Computed values

According to r2SCAN+rVV10, Hg2CdZnSe4 (P-42m) has an atomic volume of 27.1 Å^3/atom.
At the r2SCAN+rVV10 level, BaCu (P6₃/mmc) shows an atomic volume of 34.8 Å^3/atom.
According to r²SCAN, TiW2Os (F-43m) has an atomic volume of 15.3 Å^3/atom.
At the r²SCAN level, Sc2TiB5 (Cmcm) shows an atomic volume of 10.2 Å^3/atom.
At the HSE level, Bi2Pd3Se6 (I-43m) shows an atomic volume of 39.2 Å^3/atom.
At the PBE0 level, Ba₄Ca₂Si₆O₁₂(CN₂)₃N₂ (P-1) shows an atomic volume of 15.0 Å^3/atom.
At the r2SCAN+rVV10 level, Sc2SbTe (P4/mmm) shows an atomic volume of 25.1 Å^3/atom.
At the r2SCAN+rVV10 level, Ni₂TeS₃ (P2₁) shows an atomic volume of 17.1 Å^3/atom.